When the reaction Ru(Me-amd)2(CO)2* + O* → Ru(Me-amd)(CO)2* + CH3NC(CH3)(O)NCH3* on Ru(10-15) precovered with 5.9 O per nm² (1.69 nm² cell, Me-amd: N,N'-dimethylacetamidinate) is calculated with optB88-vdW//rev-vdW-DF2 (remark: the same calculation in rev-vdW-DF2 missed its lab check on clean surfaces' barriers; the layer rearranges into a higher form than its reference, and a lower one may exist; the search may have missed a lower arrangement of the layer; the path's real top is probably higher; only an estimate, as no saddle converged; it binds differently on the clean surface; the clean surface's cell may differ in width; the clean surface's value is doubtful), the change in transition-state energy from the clean surface, with both energies relative to the gas is 1.29 eV.